Task: estimate the B2GP-PLYP-D3(BJ)//ωB97X-D3(BJ) result for gaseous ReH3 (name: rhenium trihydride) (remark: not checked against measurements; a ground state's spin is unsure).
Answer: adiabatic ionization energy 7.64 eV and vertical electron affinity 1.43 eV

Q: What does ωB97M-V//ωB97X-D3(BJ) give for the gas-phase ion-pair process e⁻ + HfF2(OH) → HfF2⁺ + OH⁻ + e⁻ (remark: not checked against measurements)?
A: The thermochemical threshold energy at 0 K is 11.50 eV.

Task: estimate the HSE result for interstitial F in InGaZnO4 (P2/m) (Ga and Zn ordered in rows, charge 0, spin 1/2, about Cs symmetry, nucleus: O with 1 Ga at 1.90 Å and 2 Zn at 1.99 Å, 2.22 Å from the atom with the most spin).
Answer: net p spin on the atom (in its PAW sphere) 0.349 electrons

Task: estimate the DD-r2SCAN result for a defect pair of a vacancy on the N sublattice and a substitutional Ge impurity at the Si site (VN–GeSi) in beta-Si3N4 (on the N site with 3 Si neighbours at a mean 1.73 Å, net spin 0 μB at charge +3 and 1 μB at charge +2) (remark: one charge is never the lowest (negative U)).
Answer: transition level above valence band (+3/+2) 1.04 eV and transition level below conduction band (+3/+2) 5.91 eV

Task: estimate the r2SCAN+rVV10 result for wurtzite-type AlN with zinc substituted on 8.33% and silicon on 8.33% of the cation sites ((0001) film at -1% biaxial strain, one quasi-random Al40Zn4Si4N48 cell) (remark: this method missed its lab check).
Answer: optical permittivity perpendicular to c 4.30 and optical permittivity along c 4.54

Task: estimate the PBEsol + non-self-consistent spin-orbit coupling on rescaled r2SCAN geometries result for an unsupported nanowire of diameter 0.55 nm with its axis along [110], made of Mo2N (#141) (12 atoms per repeat, as Mo8N4) (remark: partly reconstructed from the ideal cut; functionals differ widely on its moments; its moments gain little, and may vanish with more k-points).
Answer: calculated band gap 0.09 eV
In experiments on undoped Mo2N (phase not stated), the band gap is 0 eV (a metal, no gap).

Task: estimate the r2SCAN molecular dynamics result for the C primary knock-on atom (PKA) in SiC (#186) (4H polytype, on one of the polytype's inequivalent sites, bonded to 4 Si, 192-atom cell at 0 K, kicked about 3° off the line of one of its bonds, towards that neighbour, 3° from pointing at a bonded neighbour, 68° from the c axis, on a line that passes 0.1 Å from the Si atom 1.9 Å ahead, one trajectory after a recoil of 42.8 eV).
Answer: potential energy over the perfect crystal's (at 2.15 fs) 7.55 eV, potential energy over the perfect crystal's (at 3.47 fs) 24.75 eV, potential energy over the perfect crystal's (at 5.03 fs) 29.15 eV, potential energy over the perfect crystal's (at 7.04 fs) 8.46 eV, potential energy over the perfect crystal's (at 11.04 fs) 6.06 eV and potential energy over the perfect crystal's (at 15.87 fs) 11.65 eV

Task: estimate the GGA-PBEsol result for random substitution of molybdenum by aluminum in Mo (#229) (3.0 per 100 lattice sites).
Answer: typical distance from Al to the nearest Al 5.30 Å, typical distance from Al to the nearest Mo 2.72 Å and typical distance from Mo to the nearest Mo 2.68 Å